According to HSE06, tetragonal TlBAs$_2$ [I$\bar{4}$2d] has a calculated minimum direct band gap of 0.64 eV.

At the PBE level, rhombohedral Tm$_3$O$_3$ICl$_2$ [R$\bar{3}$] shows an average volume per atom of 23.2 Å³/atom.

According to r²SCAN+U, orthorhombic Fe$_3$VO$_6$ [Ima2] has a formation energy of -1.87 eV per atom.

At the r²SCAN level, FeCo3 [P63/mmc] shows a net magnetic moment μ of 2.04 μ_B/atom.

At the HSEsol level, rhombohedral BaPtF$_6$ (barium hexafluoridoplatinate(IV)) [R$\bar{3}$] shows a calculated minimum direct band gap of 5.07 eV, a theoretical density of 6.62 g/cc and an energy relative to the most stable decomposition products of -206 meV atom⁻¹.

According to r²SCAN+rVV10, monoclinic SbPO$_4$ (antimony orthophosphate) [P2$_1$/m] has a formation energy of -2.07 eV per atom.

According to PBE, orthorhombic ZrIrGa [Pnma] has a modulus of elasticity in shear of 36 GPa and an E of 100 GPa.

At the r²SCAN+U level, orthorhombic Cs$_4$Ni$_3$F$_{10}$ [Cmce] shows a current spin polarization along the optimal direction of 0.0 %, a largest altermagnetic band splitting of 0.00 eV, an average altermagnetic spin splitting of 0.000 eV and an altermagnetic (AM) stabilisation energy ΔE = min(E$_{non}$-AM) − min(E$_{AM}$) of -0.2 meV per magnetic atom.

At the r²SCAN+rVV10 level, tetragonal CsHg$_4$Cl$_5$ [I4mm] shows a net magnetic moment μ of 0.00 μ_B/atom.

At the r²SCAN level, cubic ordered Ba$_{0.5}$Sr$_{0.5}$TaO$_3$ [Fm$\bar{3}$m] shows a formation energy of -3.13 eV per atom.

According to HSE06, SrVHO2 [P4/mmm] has an E$_g$^HSE06 of 2.21 eV.

According to HSE06, Cs2K4TlP3 [P1] has a calculated band gap E$_g$ of 1.34 eV.

At the r²SCAN+rVV10 level, KLiNd2Mo4O16 [C2/c] (remark: 4f moments left out) shows a net magnetic moment μ of 0.00 μ_B/atom.

According to r²SCAN, monoclinic MgMn$_2$Cr$_2$O$_8$ [C2/m] has a theoretical density of 4.86 g/cc and a cohesive energy (E$_{coh}$) of 5.13 eV per atom.

According to PBE, orthorhombic Hf$_2$RhPd$_2$Si$_2$ [Pbam] has a highest magnetic moment on any atom of 0.06 μB, a J$_s$ of 0.03 T, an absolute DOS spin polarization at E$_F$ of 29 % and an energy of the lowest non-ferromagnetic order relative to the ferromagnetic state of 1 meV per magnetic atom.

At the r²SCAN level, hexagonal SrYAu$_2$Si$_2$ [P$\bar{6}$m2] shows a formation energy of -0.80 eV per atom.